First-principles data

Compound, Space group, Method, Remark, net magnetic moment μ [μB/atom]
cubic barium lead oxide, Pm-3m, DFT-r2SCAN, -, 0.00
I2IrLa2, R-3m, r2SCAN+D3, -, 0.00
Ga3Zr2, Fdd2, DFT-r2SCAN, -, 0.00
Mn3Sn2Sb, Cmcm, DFT-r2SCAN, -, 1.69
RbTlSe2, I-4m2, r2SCAN+rVV10, -, 0.00
F4KTc, P2_1/c, r2SCAN+rVV10, -, 0.00
potassium monoferrite (KFeO2), Pna2_1, DFT-r2SCAN, -, 0.00
ThFe2Zn2, I4/mmm, DFT-r2SCAN, -, 0.00
NiS3, P2_1, DFT-PBE, -, 0.00
Br6CuSe2, P-1, r2SCAN+rVV10, -, 0.00
sodium hydrogen fluoride (NaHF2), Fdd2, DFT-PBE, -, 0.00
AlPdTa, P-62c, DFT-r2SCAN, -, 0.00
As2BaFe2O8, P1, r2SCAN+U, -, 0.00
EuCl2, Pnma, r2SCAN+rVV10, -, 2.33
FeO4Sr2, P4/nmm, r2SCAN+U+rVV10, the magnetic order is undecided, 0.00
bismuth orthovanadate (BiVO4), P3_121, DFT-PBE, -, 0.00
KNa2P, Pmmn, LAK, -, 0.00
CoMn3O8, Pm, r2SCAN+U, -, 0.00
H4MgP2, P-4m2, DFT-r2SCAN, -, 0.00
Mn2O13V4, C2/m, r2SCAN+U, -, 0.00
F6MoNaTl2, Fm-3m, r2SCANh, -, 0.30
MgMnTe3V, P-6c2, DFT-r2SCAN, -, 0.00
AlF3He, P-62m, r2SCAN+rVV10, -, 0.00
NiSnF6, R-3, r2SCAN+rVV10, -, 0.00
LiCaNi3In, P63mc, DFT-PBE, -, 0.00
La2SnTe3, P-4m2, DFT-r2SCAN, -, 0.00
Cs2F5Mn, P4/mmm, DFT-r2SCAN, -, 0.00
CrF6Pd, I4/m, r2SCAN+U, -, 0.50
magnesium fluorozirconate (MgZrF6), P4_2/m, DFT-r2SCAN, -, 0.00
F5IrK, C2/c, DFT-r2SCAN, the magnetic order is undecided, 0.00
rock-salt rubidium iodide, -, HSEsol, -, 0.00
Mn3O2F2, C2, r2SCAN+U, -, 0.00